Calculated properties

Ru4GeSi3 (space group R3) / DFT (PBE) / cell length a 6.721 Å / c-axis lattice parameter 8.344 Å
orthorhombic cesium tetrabromoaluminate (001) surface (space group Pnma), 15.4 Å film / WC / surface energy per unit area 0.05 J/m²
WMoS2Te2 (space group P3m1), In substituting for W, 1 in 4 / optB88-vdW (remark: doubtful: it includes the strain energy of another functional's geometry) / substitution energy 3.25 eV
orthorhombic Mn<sub>3</sub>S<sub>2</sub>Se (010) surface (space group Immm), 9.8 Å film / revPBE / work function Φ 3.89 eV
AgAl3, (11-20) film, about 10 Å thick, with Zn for the outermost Ag / r2SCAN meta-GGA / work function Φ 4.13 eV
α-cristobalite germanium dioxide / HSE06@PBE / computed largest E<sub>g</sub> near the Fermi energy 5.302 eV / computed gap between the highest occupied and lowest unoccupied levels 5.302 eV [experimental value: GeO2 (amorphous): optical gap = 5.6 eV (absorption edge, fused glass)]
Mg7ZnS8 (space group Cmmm), Ag substituting for Mg (site 1 of 4), 1 in 21 / SevenNet-0+D3(BJ) (machine-learned potential) / substitution energy 3.21 eV
trigonal S<sub>3</sub>SeVW (space group P3m1), v<sub>Se</sub>[0] defect, 24-atom cell / PBE+D3(BJ) / avg. 1NN radial relaxation around the defect (+ outward, − inward) -0.054 Å / largest displacement magnitude among host-lattice atoms 0.074 Å
tetragonal Au<sub>2</sub>CuSn (space group P4mm) / SevenNet-l3i5 (machine-learned potential) / volume per atom 18.7 Å^3/atom
Bh CoPt (11-20) surface (space group P-6m2), 5.4 Å film / DFT (PBEsol) / work function Φ 5.05 eV
1T-tin diselenide / DFT-LDA / computed E<sub>g</sub> (direct) 0.686 eV [experimental value: smallest direct gap = 1.97 eV (CdI2 type, single crystal, 77 K, allowed direct transitions, optical absorption edge)]
tetragonal HfO<sub>8</sub>Si<sub>2</sub>Zr (space group I-4m2), V<sub>Si</sub>[0] defect (site 2 of 2), 36-atom cell / DFT (PBE) / net spin magnetization integrated over the cell 4 μ_B / maximum local spin moment 0.699 μ_B
Pb3SSeTe(010) surface (space group Imm2), 12.6 Å slab / HSE06@PBE / valence band maximum below the vacuum level 4.86 eV
trigonal GaLaTe<sub>3</sub> (space group P3m1), Te<sub>i</sub>[0] defect, 35-atom cell / PBE+D3(BJ) / largest displacement magnitude among host-lattice atoms 1.908 Å
Ni2P2S3Te3 (space group Cm) / rev-vdW-DF2 / cell length a 6.209 Å / unit-cell parameter b 11.29 Å / c-axis lattice parameter 6.587 Å / theoretical density 4.929 g cm⁻³ / nearest-neighbor distance averaged over all atoms 2.246 Å / lattice parameter β (conventional cell) 106.1 degrees
Ru2PtCoAl2(110) surface (space group P4mm), 6.2 Å slab / DFT (PBE) / work function Φ 4.85 eV
delafossite AgInO2 (space group R-3m), Sn substituting for In, 1 in 7 / DFT (PBEsol) / cell length a 3.282 Å / c-axis lattice parameter 18.97 Å / avg. dopant–NN distance (6 neighbors) 2.105 Å / relative change in volume per atom 0.784 %
trigonal ordered InSe<sub>0.75</sub>S<sub>0.25</sub> (space group P3m1), Se<sub>In</sub>[0] defect (site 3 of 4), 32-atom cell / PBE+D3(BJ) (remark: doubtful: the moment doesn't fit the electron count, so bands are partly filled on this k-mesh) / net spin magnetization integrated over the cell 0.778 μ_B / maximum local spin moment 0.178 μ_B
orthorhombic CoIrSi<sub>2</sub> (space group Pmn2<sub>1</sub>) / DFT (PBEsol) / volume per atom 12.7 Å^3/atom
trigonal MoReS<sub>3</sub>Se (space group P3m1), As<sub>Se</sub> defect, 1 in 4 / optB88-vdW (remark: doubtful: it includes the strain energy of another functional's geometry) / substitution energy -0.40 eV
InAl2N3, (11-20) film, about 10 Å thick (on the ordered crystal's own axes), with Sc for the outermost In / r2SCAN meta-GGA / valence band maximum below the vacuum level 4.60 eV
trigonal ordered HgS<sub>0.5</sub>Se<sub>0.5</sub> (11-20) surface (space group P3m1), 6.5 Å film / HSEsol / computed E<sub>g</sub> (direct) 1.891 eV
SiSnTe, Ge<sub>Si</sub> defect in a sheet, 12.5% Ge / r2SCAN meta-GGA / density of electronic states g(E) within roughly 0.4 eV on either side of the Fermi level 0.385 states/eV per atom
monoclinic AgIn (space group C2/m) / r2SCAN meta-GGA / E<sub>form</sub> 0.01 eV atom⁻¹
triclinic AsGa<sub>3</sub>InP<sub>3</sub> (space group P1), V<sub>Ga</sub>[0] defect (site 3 of 3), 32-atom cell, from the pure elements / DFT (PBEsol) / defect formation energy 4.04 eV
rhombohedral AlInMgO<sub>4</sub> (11-20) surface (space group R3m), 8.2 Å film / DFT (PBEsol) / computed E<sub>g</sub> (direct) 1.919 eV
trigonal ordered Hg<sub>0.25</sub>Zn<sub>0.75</sub>Te (space group P3m1), Hg<sub>Zn</sub>[0] defect (site 1 of 3), 32-atom cell / PBE+D3 / computed largest E<sub>g</sub> near the Fermi energy 0.470 eV / computed gap between the highest occupied and lowest unoccupied levels 0.470 eV
PdP2 (space group C2/c), (001) surface, 9.9 Å film / HSE06 hybrid DFT / work function Φ 5.33 eV
orthorhombic silicon diselenide (space group Ibam), V<sub>Se</sub>[0] defect, under +1.5% of biaxial strain in the (100) plane, 36-atom cell, Se-rich / DFT-LDA (remark: doubtful: it includes the strain energy of another functional's geometry) / defect formation energy 2.14 eV
orthorhombic Nb<sub>2</sub>Zr (space group Fmmm) / DFT (PBE) / cell length a 3.360 Å / unit-cell parameter b 4.930 Å / c-axis lattice parameter 14.20 Å / theoretical density 7.821 g cm⁻³ / nearest-neighbor distance averaged over all atoms 2.808 Å / shortest interatomic contact 2.720 Å
orthorhombic BeO<sub>2</sub>Zn (space group Pmn2<sub>1</sub>), Ga<sub>Zn</sub> defect, under -2% of biaxial strain in the (001) plane (on the ordered crystal's own axes), 25% Ga / DFT (PBE) / cell length a 2.878 Å / unit-cell parameter b 5.294 Å / c-axis lattice parameter 4.871 Å / avg. dopant–NN distance (4 neighbors) 1.945 Å / relative change in volume per atom 1.419 %
monoclinic As<sub>3</sub>Be<sub>4</sub>Ca<sub>2</sub>P (space group Cm) / DFT (PBE) / mean P–neighbor distance (4 nearest neighbors) 2.260 Å / mean As–neighbor distance (4 nearest neighbors) 2.327 Å